Crystal, Symmetry, Case, Method, Result
Zn₄SSe₂Te, "R3m, rhombohedral", -, GGA-PBEsol, elastic Debye temperature 272.0 K
HfIr, "P4/mmm, tetragonal", with the lattice vectors of NbIr, HSE12s, calculated band gap 0.00 eV